{"formula": "C-type aluminum metaphosphate", "xc": "r2SCAN meta-GGA", "ratio of bulk to shear moduli (K/G)": 1.07, "longitudinal sound velocity [km/s]": 7.30, "shear wave velocity [km/s]": 4.71, "mean sound velocity vm [km/s]": 5.17, "Debye temperature θD [K]": 683, "theoretical minimum κL [W m-1 K-1]": 1.8}
{"formula": "Cr₄Al₃", "sg": "I4/mmm", "xc": "r2SCAN meta-GGA", "remark": "metallic, and in good metals electrons carry most of the heat", "ratio of bulk to shear moduli (K/G)": 1.02, "longitudinal sound velocity [km/s]": 7.01, "shear wave velocity [km/s]": 4.57, "mean sound velocity vm [km/s]": 5.01, "Debye temperature θD [K]": 626, "theoretical minimum κL [W m-1 K-1]": 1.6}
{"formula": "CuZn₇", "sg": "P-6m2", "xc": "r2SCAN meta-GGA", "remark": "metallic, and in good metals electrons carry most of the heat", "ratio of bulk to shear moduli (K/G)": 1.76, "longitudinal sound velocity [km/s]": 4.83, "shear wave velocity [km/s]": 2.75, "mean sound velocity vm [km/s]": 3.05, "Debye temperature θD [K]": 381, "theoretical minimum κL [W m-1 K-1]": 1.0}
{"formula": "LaYGa₃", "sg": "Cmcm", "xc": "r2SCAN meta-GGA", "remark": "metallic, and in good metals electrons carry most of the heat", "ratio of bulk to shear moduli (K/G)": 1.33, "longitudinal sound velocity [km/s]": 4.90, "shear wave velocity [km/s]": 3.01, "mean sound velocity vm [km/s]": 3.32, "Debye temperature θD [K]": 343, "theoretical minimum κL [W m-1 K-1]": 0.73}
{"formula": "Rb₈ZrMo₆O₂₄", "sg": "C2/m", "xc": "r2SCAN meta-GGA", "ratio of bulk to shear moduli (K/G)": 2.52, "longitudinal sound velocity [km/s]": 3.27, "shear wave velocity [km/s]": 1.66, "mean sound velocity vm [km/s]": 1.86, "Debye temperature θD [K]": 210, "theoretical minimum κL [W m-1 K-1]": 0.53}
{"formula": "Ga₃Al₈", "sg": "C2/m", "xc": "r2SCAN meta-GGA", "remark": "metallic, and in good metals electrons carry most of the heat", "ratio of bulk to shear moduli (K/G)": 3.05, "longitudinal sound velocity [km/s]": 5.47, "shear wave velocity [km/s]": 2.61, "mean sound velocity vm [km/s]": 2.94, "Debye temperature θD [K]": 346, "theoretical minimum κL [W m-1 K-1]": 0.93}
{"formula": "Sc6C3Se2", "sg": "C2/m", "xc": "r2SCAN meta-GGA", "remark": "metallic, and in good metals electrons carry most of the heat", "ratio of bulk to shear moduli (K/G)": 1.46, "longitudinal sound velocity [km/s]": 6.93, "shear wave velocity [km/s]": 4.15, "mean sound velocity vm [km/s]": 4.59, "Debye temperature θD [K]": 529, "theoretical minimum κL [W m-1 K-1]": 1.3}
{"formula": "Pu(SO₄)(TeO₃)", "sg": "P2₁/c", "xc": "r2SCAN+rVV10", "ratio of bulk to shear moduli (K/G)": 1.58, "longitudinal sound velocity [km/s]": 4.11, "shear wave velocity [km/s]": 2.41, "mean sound velocity vm [km/s]": 2.67, "Debye temperature θD [K]": 338, "theoretical minimum κL [W m-1 K-1]": 0.90}
{"formula": "ZrTi₃C₂Se₂", "sg": "P3m1", "xc": "r2SCAN meta-GGA", "remark": "metallic, and in good metals electrons carry most of the heat", "ratio of bulk to shear moduli (K/G)": 1.37, "longitudinal sound velocity [km/s]": 7.35, "shear wave velocity [km/s]": 4.47, "mean sound velocity vm [km/s]": 4.94, "Debye temperature θD [K]": 607, "theoretical minimum κL [W m-1 K-1]": 1.5}
{"formula": "MnPS", "sg": "Pmn2₁", "xc": "r2SCAN meta-GGA", "remark": "metallic, and in good metals electrons carry most of the heat", "ratio of bulk to shear moduli (K/G)": 1.53, "longitudinal sound velocity [km/s]": 5.54, "shear wave velocity [km/s]": 3.27, "mean sound velocity vm [km/s]": 3.63, "Debye temperature θD [K]": 416, "theoretical minimum κL [W m-1 K-1]": 1.0}
{"formula": "BaSr3Bi4O12", "sg": "P1", "xc": "r2SCAN meta-GGA", "ratio of bulk to shear moduli (K/G)": 2.23, "longitudinal sound velocity [km/s]": 5.02, "shear wave velocity [km/s]": 2.66, "mean sound velocity vm [km/s]": 2.97, "Debye temperature θD [K]": 353, "theoretical minimum κL [W m-1 K-1]": 0.91}
{"formula": "Zr2NiAl", "sg": "P-1", "xc": "r2SCAN meta-GGA", "remark": "metallic, and in good metals electrons carry most of the heat", "ratio of bulk to shear moduli (K/G)": 3.03, "longitudinal sound velocity [km/s]": 5.35, "shear wave velocity [km/s]": 2.56, "mean sound velocity vm [km/s]": 2.88, "Debye temperature θD [K]": 328, "theoretical minimum κL [W m-1 K-1]": 0.85}
{"formula": "Hf₂Pd₂Au", "sg": "Cmcm", "xc": "r2SCAN meta-GGA", "remark": "metallic, and in good metals electrons carry most of the heat", "ratio of bulk to shear moduli (K/G)": 2.86, "longitudinal sound velocity [km/s]": 4.10, "shear wave velocity [km/s]": 2.00, "mean sound velocity vm [km/s]": 2.25, "Debye temperature θD [K]": 256, "theoretical minimum κL [W m-1 K-1]": 0.66}
{"formula": "ScHf2Fe4Si4", "sg": "C2/m", "xc": "r2SCAN meta-GGA", "remark": "metallic, and in good metals electrons carry most of the heat", "ratio of bulk to shear moduli (K/G)": 1.44, "longitudinal sound velocity [km/s]": 6.07, "shear wave velocity [km/s]": 3.65, "mean sound velocity vm [km/s]": 4.03, "Debye temperature θD [K]": 491, "theoretical minimum κL [W m-1 K-1]": 1.2}
{"formula": "ScHf₂ZrP₄", "sg": "P2/m", "xc": "r2SCAN meta-GGA", "remark": "metallic, and in good metals electrons carry most of the heat", "ratio of bulk to shear moduli (K/G)": 1.64, "longitudinal sound velocity [km/s]": 5.91, "shear wave velocity [km/s]": 3.43, "mean sound velocity vm [km/s]": 3.81, "Debye temperature θD [K]": 431, "theoretical minimum κL [W m-1 K-1]": 1.0}
{"formula": "BaBiSb", "sg": "P2₁/m", "xc": "r2SCAN+rVV10", "remark": "metallic, and in good metals electrons carry most of the heat", "ratio of bulk to shear moduli (K/G)": 1.76, "longitudinal sound velocity [km/s]": 2.82, "shear wave velocity [km/s]": 1.60, "mean sound velocity vm [km/s]": 1.78, "Debye temperature θD [K]": 160, "theoretical minimum κL [W m-1 K-1]": 0.31}
{"formula": "C4H20MnN2O10S2", "sg": "P-1", "xc": "r2SCAN+U+rVV10", "ratio of bulk to shear moduli (K/G)": 2.42, "longitudinal sound velocity [km/s]": 4.87, "shear wave velocity [km/s]": 2.51, "mean sound velocity vm [km/s]": 2.81, "Debye temperature θD [K]": 413, "theoretical minimum κL [W m-1 K-1]": 1.3}
{"formula": "calcium monophosphide", "sg": "P-62m", "xc": "r2SCAN meta-GGA", "ratio of bulk to shear moduli (K/G)": 1.55, "longitudinal sound velocity [km/s]": 6.55, "shear wave velocity [km/s]": 3.86, "mean sound velocity vm [km/s]": 4.28, "Debye temperature θD [K]": 441, "theoretical minimum κL [W m-1 K-1]": 0.95}
{"formula": "C₁₄H₁₁NO₂", "sg": "P-1", "xc": "r2SCAN+rVV10", "ratio of bulk to shear moduli (K/G)": 2.12, "longitudinal sound velocity [km/s]": 3.90, "shear wave velocity [km/s]": 2.10, "mean sound velocity vm [km/s]": 2.34, "Debye temperature θD [K]": 339, "theoretical minimum κL [W m-1 K-1]": 1.1}
{"formula": "ScFeRh2", "sg": "Fm-3m", "xc": "r2SCAN meta-GGA", "remark": "metallic, and in good metals electrons carry most of the heat", "ratio of bulk to shear moduli (K/G)": 2.34, "longitudinal sound velocity [km/s]": 5.67, "shear wave velocity [km/s]": 2.96, "mean sound velocity vm [km/s]": 3.31, "Debye temperature θD [K]": 401, "theoretical minimum κL [W m-1 K-1]": 1.1}
{"formula": "Fe₁₅O₁₆", "sg": "P1", "xc": "r2SCAN+U", "ratio of bulk to shear moduli (K/G)": 2.82, "longitudinal sound velocity [km/s]": 6.37, "shear wave velocity [km/s]": 3.13, "mean sound velocity vm [km/s]": 3.51, "Debye temperature θD [K]": 475, "theoretical minimum κL [W m-1 K-1]": 1.5}
{"formula": "Sr₂MgIn", "sg": "Cmcm", "xc": "r2SCAN meta-GGA", "remark": "metallic, and in good metals electrons carry most of the heat", "ratio of bulk to shear moduli (K/G)": 1.56, "longitudinal sound velocity [km/s]": 3.67, "shear wave velocity [km/s]": 2.16, "mean sound velocity vm [km/s]": 2.39, "Debye temperature θD [K]": 218, "theoretical minimum κL [W m-1 K-1]": 0.42}
{"formula": "Sc₃Pt₂In", "sg": "P4/mmm", "xc": "r2SCAN meta-GGA", "remark": "metallic, and in good metals electrons carry most of the heat", "ratio of bulk to shear moduli (K/G)": 2.65, "longitudinal sound velocity [km/s]": 4.18, "shear wave velocity [km/s]": 2.09, "mean sound velocity vm [km/s]": 2.35, "Debye temperature θD [K]": 260, "theoretical minimum κL [W m-1 K-1]": 0.65}
{"formula": "magnesium fluorosulfate", "sg": "P-3", "xc": "r2SCAN+rVV10", "ratio of bulk to shear moduli (K/G)": 1.22, "longitudinal sound velocity [km/s]": 4.29, "shear wave velocity [km/s]": 2.69, "mean sound velocity vm [km/s]": 2.96, "Debye temperature θD [K]": 375, "theoretical minimum κL [W m-1 K-1]": 0.97}